DFT results

Formula, Symmetry, Case, Functional, Result, experiment
(111)-oriented PtZr surface, "P4/nmm, No. 129", -, r2SCAN, work function 4.0 eV, -
Ba3Th20P24, P-3m1, -, r2SCAN, density 7.50 g/cm³; cohesive energy 6.03 eV/atom; states at Fermi level 0.422 per eV per atom, -
Al2Ta3C, "P4_132, No. 213", -, r2SCAN, density 11.50 g/cm³; energy above competing phases -3 meV/atom; cohesive energy 6.97 eV/atom; states at Fermi level 0.28 per eV per atom, -
Hf3Mo2Si3, P63/mcm, -, r2SCAN, bulk modulus 186 GPa, -
MnCaSiO5, "C2/c, No. 15", -, r2SCAN, largest atomic moment 2.34 μB; magnetisation 0.00 T; lead of parallel spins over the best other order -48 meV per magnetic atom, -
CoCaGe3, "Pm-3n, No. 223", -, r2SCAN, density 6.19 g/cm³; energy above competing phases 50 meV/atom; cohesive energy 4.02 eV/atom; states at Fermi level 0.29 per eV per atom, -
Ca10As2S7, "C2/m, No. 12", -, r2SCAN, net moment 0.0 μB per atom, -
W4Hf3C7, "P6_3/mmc, No. 194", -, r2SCAN, bulk modulus 332 GPa, -
NbO5N, "C2/c, No. 15", -, rev-vdW-DF2, density 3.47 g/cm³; energy above competing phases 21 meV/atom, -
orthorhombic BaSiO3, -, -, r2SCAN, density 4.41 g/cm³; energy above competing phases 15 meV/atom; cohesive energy 6.25 eV/atom, "density = 4.399 g/cm³ (orthorhombic, 298 K)"
(100)-oriented CuRbCsAs surface, "Pmn2_1, No. 31", -, r2SCAN, ionization potential 1.2 eV, -
(11-23)-oriented Ge3Te2O12 surface, "R-3, No. 148", -, r2SCAN, surface energy 1.1 J/m², -
(104)-oriented CdHgCuTe3 surface, "C2/m, No. 12", -, r2SCAN+rVV10, surface energy 0.3 J/m², -
MoBS3, "P-3m1, No. 164", -, r2SCAN+rVV10, volume 16 Å³ per atom, -
Fe15O16, P-1, (001) surface, r2SCAN+U+rVV10, surface energy 0.3 J/m², -
Ba2ZnSb2, Ibam, -, r2SCAN+rVV10, net moment 0.0 μB per atom, -